DFT results

MgSc2Te4 [R-3m]
functional: rVV10
energy of formation: -1.04 eV/atom

Cs4Ca2Te3S [Cm]
functional: DFT-HSE06
calculated band gap: 3.00 eV

AuLaOS [Cmme]
functional: DFT-PBEsol
mean electron mass: 0.30 m_e

Cd2Hg4SeS5 [Cm]
functional: DFT-r2SCAN
hole mass (harmonic mean over directions): 0.137 m_e
highest zone-centre vibration of the computed cell: 283.2 cm⁻¹
energy of mixing from CdHg2S3 and CdHg2Se3 in the Cmc21 structure: 4.041 meV/atom

ZnAlAsSe [R3m], -0.5% biaxial strain in the (0001) plane
functional: mBJ
calculated band gap: 2.69 eV

ZnMg3O4 [P3m1]
functional: DFT-PBEsol
volume: 11.9 Å³/atom

Be3MgP2N6 [P1]
functional: DFT-r2SCAN
volume: 8.5 Å³/atom

SnC2N4 [Pn-3m]
functional: vdW-DF3-opt2
volume: 28.1 Å³/atom

NbTiPtSe6 [P3m1]
functional: r2SCAN+D3(BJ)
density: 6.783 g/cm³
mean distance to the nearest neighbour: 2.553 Å
lattice constant a: 3.585 Å
lattice constant c: 17.81 Å
mean distance from the Nb site to its 6 nearest neighbours: 2.617 Å

tungsten phosphide [P-6m2]
functional: DFT (LDA)
remark: doubtful: it includes the strain energy of another functional's geometry
energy relative to the Pnma structure: -32.00 meV/atom

AlIn6As7 [R3m]
functional: DFT-PBEsol
lowest optical phonon at the zone centre (negative if imaginary): 25.02 cm⁻¹
mean lattice thermal conductivity at 300 K: 14.65 W/(m K)
lattice thermal conductivity across the c axis at 300 K: 16.04 W/(m K)
lattice thermal conductivity along the c axis at 300 K: 11.88 W/(m K)
mean lattice thermal conductivity at 300 K with a single isotope of each element: 14.67 W/(m K)

Hg4BeTe5 [I-4]
functional: DFT-r2SCAN
volume: 32.3 Å³/atom

Zn3Pt2Sr [P6/mmm], +1.12% shear strain between [11-20] and [1-100]
functional: DFT-HSE06
density of states within about 0.2 eV of the Fermi level: 0.322 states/eV per atom
energy relative to the unstrained cell: 0.279 meV/atom
shear stress: 0.419 GPa

hcp cobalt [P6_3/mmc], +2% uniaxial strain along [1-100]
functional: EAM (force field)
lowest optical phonon at the zone centre (negative if imaginary): 161.8 cm⁻¹

MgCd3Te2SSe [Pm]
functional: DFT-r2SCAN
mean electronic relative permittivity: 6.075
long-wavelength refractive index (mean over directions): 2.465

MAX-phase niobium gallium carbide, +1.5% biaxial strain in the (0001) plane, other dimensions held
functional: DFT-HSE06
calculated band gap: 0.00 eV